We ran GGA-PBE on K$_2$Ag (P6/mmm) and found that its density is 2.58 g/cm3, its ΔE vs. competing phases is 180 meV atom⁻¹, its cohesive energy (E$_{coh}$) is 1.25 eV per atom and its electronic DOS g(E$_F$) is 0.40 per eV per atom.
We ran r2SCAN+rVV10 on BiAsPoS2 (P21/c) and found that its density is 6.62 g/cm3, its ΔE vs. competing phases is 79 meV atom⁻¹ and its cohesive energy (E$_{coh}$) is 3.03 eV per atom.